Computed values

When the reaction WF5* + H2 → WHF4* + HF on disordered RuO2 layer on Ru(0001), with 3.8 OH per nm² (a model of ruthenium's native oxide), carrying the product of WF6 → WF5* + F* (with further changes of bonds) (1.57 nm² cell, gas at 10 Pa) is calculated with transition-state theory on rev-vdW-DF2//r2SCAN+rVV10 (remark: not checked against measurements; its electronic state is in doubt; one patch of a glass that a learned potential made; the precursor's own reaction is doubtful), the log10 of the net turnover frequency in s⁻¹ at 150 °C, neglecting competing reactions is -15.4, the log10 of the net turnover frequency in s⁻¹ at 250 °C, neglecting competing reactions is -11.9, the log10 of the net turnover frequency in s⁻¹ at 350 °C, neglecting competing reactions is -9.6 and the log10 of the net turnover frequency in s⁻¹ at 450 °C, neglecting competing reactions is -7.9.

We ran r2SCAN+rVV10 on tetrakis(dimethylamido)hafnium adsorbed on a full inhibitor layer of aniline (bound by aniline → C6H6N* + H*; 2.7 per nm²), less one molecule per cell, on clean NiSi(010) (Pnma setting, b the shortest axis) (1.13 nm² cell) (remark: not checked against measurements; the slab has a lower form) and found that its molecular E$_{ads}$, negative for exothermic adsorption is -1.16 eV.

We ran HSE06-D3(BJ)//r2SCAN+rVV10 on the reaction CoCp(CO)2 → Co(C5H5)(CO)* + CO (CoCp(CO)2 = dicarbonyl(cyclopentadienyl)cobalt) at a full inhibitor layer of (dimethylamino)trimethylsilane (bound by SiMe3(NMe2) + H* → SiC3H9* + C2H7N; 2.8 per nm²), less one molecule per cell, on amorphous SiO2 with 4.1 OH per nm² (1.45 nm² cell) (remark: not checked against measurements; one patch of a glass that a learned potential made; the slab has a lower form) and found that its reaction energy from the separated reactants to the adsorbed products is 1.23 eV and its reaction energy between isolated reactants and isolated products is 1.24 eV.

When H2O adsorbed on a full inhibitor layer of 1-octanethiol (bound by OctSH + OH* → C8H17S* + H2O; 4.2 per nm²) on amorphous HfO2 with 6.7 OH per nm² (1.19 nm² cell, gas at 10 Pa) is calculated with transition-state theory on ωB97M-V//r2SCAN+rVV10 (remark: r2SCAN+rVV10 missed its lab check on layers' densities and losses; one patch of a glass that a learned potential made), the log10(equilibrium coverage) of the molecularly adsorbed species at 250 °C, as a fraction of sites and with reactions neglected is -1.7.